Formula; Symmetry; System; Method; Remark; Result; measured
Rh2O3(II)-type Ga2O3; -; (010) surface plane, 5.0 Å film; TM; doubtful: it includes the strain energy of another functional's geometry; surface energy 1.68 J/m2; -
Ge2 Se1 Te1; Pmc2_1; -; r2SCAN+rVV10; -; mean electron effective mass 0.22 m_e; -
Ca2 Ga1 In8; P4/mmm; -; DFT (r2SCAN); -; "lattice constant a 4.806 Å; lattice constant c 12.30 Å"; -
LaNiSi2; R-3m; (11-20) surface, 7.8 Å film; AM05; -; density of states within about 0.2 eV of the Fermi level 0.420 states/eV per atom; -
Ge1 Pt2 Sr1 Zn1; -; (100)-cut slab, about 9 Å thick (on the ordered crystal's own axes), with Pd for the outermost Pt; DFT (r2SCAN); doubtful; density of states within about 0.2 eV of the Fermi level 0.448 states/eV per atom; -
Al1 Ir1 Rh1 Zn1; F-43m; -; optB88-vdW; -; bulk modulus 199 GPa; -
Pd7PtGe4Si4; Cm; far pair; hybrid DFT (HSE06); -; density of states within about 0.4 eV of the Fermi level 0.213 states/eV per atom; -
Ag1 Au6 In2; P4_2/mnm; -; DFT (r2SCAN); without LO-TO splitting; highest zone-center phonon frequency 140 cm-1; -
beta-KP2BiSe6; -; neutral bismuth-on-selenium antisite defect (BiSe) (site 5 of 6), 40-atom cell, from the pure elements; hybrid DFT (HSE06); -; formation energy 1.61 eV; -
Al3 La2 Pt1; R-3m; -; rMS-RPBEl; -; density of states within about 0.4 eV of the Fermi level 0.567 states/eV per atom; -
As1 Co2 P1 Sr1; I4mm; (100) surface plane, 3.8 Å film; DFT-PBEsol; -; "mean distance to the nearest neighbour 2.345 Å; distance between the film's outermost nuclei 3.750 Å; shortest distance between two atoms 2.113 Å"; -
Ag8 Sc1; I4/mmm; (110) surface plane, 12.2 Å film; optB88-vdW; -; work function 4.40 eV; -
In2 Pt9 Zn1; P4/mmm; neutral platinum-on-indium antisite defect (PtIn), 24-atom cell, from the pure elements; DFT-PBEsol; -; formation energy 1.79 eV; -
Ba1 O6 Ta2; C2/m; molybdenum substituting for tantalum (MoTa), 1 in 12; DFT-PBEsol; doubtful; calculated widest gap near the Fermi level 2.553 eV; undoped Ba1 O6 Ta2 (orthorhombic): band gap = 4.1 eV
Co1 Pd2; Immm; (001) surface plane, 8.1 Å film; DFT-PBEsol; -; work function 4.72 eV; -
Ge1 Pt2 Si2; P-1; neutral platinum-site vacancy (VPt) (9-fold site), 30-atom cell; DFT (r2SCAN); -; "mean outward shift of the defect site's first shell of neighbours -0.115 Å; largest shift of a host atom 0.955 Å"; -